Simulation summary

Compound, Space group, System, Functional, Nearest-neighbor Li-Se distance (charge state +1) [Å]
monoclinic As2Se3, C2/m, Li_{i} defect, DD-RSH-CAM, 2.67